DFT results

rev-vdW-DF2 on r2SCAN+rVV10 geometries predicts that one Kr atom in amorphous MgAl2O4 (at one cell's bottleneck, in a ring of 4 Al, 2 Mg and 6 O atoms, centred 1.55 Å from the nearest atom of the undisturbed glass, closest contact Kr to Al 2.59 Å) (remark: not checked against measurements; a learned potential made the glass; bonds of the glass change; a lower path may be missing) has an overall permeation barrier along the optimal minimum-energy path (MEP) through the glass, referenced to the isolated gas species of 5.21 eV and a migration barrier from the lowest-energy site to the highest saddle point on the most favorable path through the glass of 4.16 eV. r2SCAN on r2SCAN+rVV10 geometries gives one N2 molecule in amorphous SiO_x (x = 1.5) in a supercell of composition Si₄₄O₆₆ (at one cell's bottleneck, in a ring of 10 Si and 9 O atoms, centred 2.48 Å from the nearest atom of the undisturbed glass, closest contact N to O 2.71 Å) (remark: not checked against measurements; the glass is a bond-switching model) an overall permeation barrier along the optimal minimum-energy path (MEP) through the glass, referenced to the isolated gas species of 0.38 eV and a migration barrier from the lowest-energy site to the highest saddle point on the most favorable path through the glass of 0.44 eV. r2SCAN on r2SCAN+rVV10 geometries gives one triplet O2 molecule in borosilicate glass (BSG) with 4 B atoms per 15 Si atoms (Si₃₀B₈O₇₂ cell) (at one cell's bottleneck, in a ring of 8 Si and 8 O atoms, centred 1.98 Å from the nearest atom of the undisturbed glass, closest contact O to B 2.60 Å) (remark: not checked against measurements; the glass is a bond-switching model; the search can miss sites where the gas takes an electron or reacts) an overall permeation barrier along the optimal minimum-energy path (MEP) through the glass, referenced to the isolated gas species of 0.66 eV and a migration barrier from the lowest-energy site to the highest saddle point on the most favorable path through the glass of 0.77 eV. rev-vdW-DF2 on r2SCAN+rVV10 geometries gives one He atom in MgSiO₃ in the amorphous state (at one cell's bottleneck, in a ring of 3 Mg, 3 Si and 6 O atoms, centred 1.73 Å from the nearest atom of the undisturbed glass, closest contact He to Mg 1.93 Å) (remark: not checked against measurements; a learned potential made the glass) an overall permeation barrier along the optimal minimum-energy path (MEP) through the glass, referenced to the isolated gas species of 1.23 eV and a migration barrier from the lowest-energy site to the highest saddle point on the most favorable path through the glass of 1.18 eV.